## monoclinic Zn2SnMgO4 [Cm]
DFT (LDA) results
average electron effective mass: 0.61 m₀

## orthorhombic Pb3CaO2Po2 [Imma]
DFT-PBEsol results
average electron effective mass: 0.24 m₀

## KRhTe2 [R3m]
DFT-r2SCAN results
average electron effective mass: 0.26 m₀

## tetragonal BeNaP [P4/nmm]
rMGGAC results
remark: doubtful
average electron effective mass: 0.50 m₀

## monoclinic Ga4In2Te3S3 [Cm], two-dimensional (2D) nanosheet, 1 ML
r2SCAN+D3(BJ) results
average electron effective mass: 0.29 m₀

## tetragonal Al2Te5 [I4/m]
DFT (LDA) results
average electron effective mass: 0.51 m₀

## Cs2PbCl2Br2 [I4/mmm]
MS-PBEl results
average electron effective mass: 0.34 m₀

## hexagonal MoTe2 [P-6m2]
DFT-HSE06 results
average electron effective mass: 0.52 m₀

## monoclinic Zn3CdSeTe3 [Cm]
DFT-PBEsol results
average electron effective mass: 0.08 m₀

## monoclinic Li4Rb2Br5Cl [C2]
MS1 results
average electron effective mass: 0.40 m₀

## KLiCu2Br4 [I222]
DFT-PBEsol results
average electron effective mass: 0.54 m₀

## orthorhombic Mg4N2HF [Imma]
LDA (VWN) results
average electron effective mass: 0.73 m₀

## CsRbHOCl [Cm]
DFT-PBEsol results
average electron effective mass: 0.41 m₀

## LiNbO3-type ZnGeO3 [R3c]
DFT-r2SCAN results
average electron effective mass: 0.25 m₀

## monoclinic SnZrS4 [C2/c], two-dimensional (2D) nanosheet, 2 monolayers
DFT (LDA) results
average electron effective mass: 0.55 m₀

## CoSeBr [C2/m], sheet, 3 layers
r2SCAN+rVV10 results
remark: doubtful
average electron effective mass: 0.45 m₀

## monoclinic Cd4ZnBeTe6 [Cm]
EV93 results
average electron effective mass: 0.13 m₀

## monoclinic ZrSSe [P2/m], two-dimensional (2D) nanosheet, 4 monolayers
r2SCAN+D3(BJ) results
average electron effective mass: 0.43 m₀

## layered perovskite Nb2Sr2O7 [Cmc2_1]
DFT-PBEsol results
average electron effective mass: 0.90 m₀

## orthorhombic Sc2O2ClBr [Pmm2], two-dimensional (2D) nanosheet, 3 monolayers
r2SCAN+D3(BJ)-ATM results
average electron effective mass: 1.17 m₀

## monoclinic Ga2Te4Se [C2/m]
HSE06+D3(BJ) results
average electron effective mass: 0.29 m₀

## In3GaScAlP6 [C2]
PBEsol+SOC results
average electron effective mass: 0.41 m₀

## triclinic BiBaLiI5Cl [P1]
DFT-PBEsol results
average electron effective mass: 0.53 m₀

## tetragonal HgNaCsTe2 [I-4m2]
MGGAC results
average electron effective mass: 0.22 m₀

## tetragonal In2CaS4 [I422]
DFT-r2SCAN results
average electron effective mass: 0.30 m₀

## orthorhombic GaInS2Se [Cmc2_1]
DFT (LDA) results
average electron effective mass: 0.16 m₀

## tetragonal AlInCu2S4 [I-42m]
vdW-DF3-opt1 results
average electron effective mass: 0.13 m₀

## hexagonal SnCdS2 [P6_3mc]
DFT-r2SCAN results
average electron effective mass: 0.35 m₀

## monoclinic PtSn4S3Se7 [Cm], two-dimensional (2D) nanosheet, 2 monolayers
rVV10 results
average electron effective mass: 0.67 m₀

## orthorhombic SbVO4 [Pbcn]
DFT-PBEsol results
remark: doubtful: two programs disagree under PBEsol
average electron effective mass: 1.47 m₀

## Pb2CdO2I2 [C2/m], sheet, 1 layer
DFT-r2SCAN results
average electron effective mass: 0.41 m₀

## triclinic ZnAs2F12 [P-1], two-dimensional (2D) nanosheet, 2 monolayers
rVV10 results
average electron effective mass: 0.74 m₀